DFT results

Calculations on F_{P} in Ga3AlP4 (space group P-43m) (chemically ordered alloy) with hybrid DFT (HSE06) yield a shortest F–Al separation, defect charge +2 of 1.76 Å, a magnitude of the F displacement from its lattice site for defect charge +2 of 0.52 Å, a shortest F–Al separation, defect charge 0 of 1.79 Å, a magnitude of the F displacement from its lattice site for defect charge 0 of 1.16 Å, a shortest F–Al separation, defect charge -2 of 1.68 Å and a magnitude of the F displacement from its lattice site for defect charge -2 of 1.22 Å.